| Crystal | Symmetry | Functional | Mean density of states in a window of roughly ±0.2 eV centred on E$_{F}$ [states/eV per atom] |
|---|---|---|---|
| WOI3 | C2/m | r2SCAN+rVV10 | 0.644 |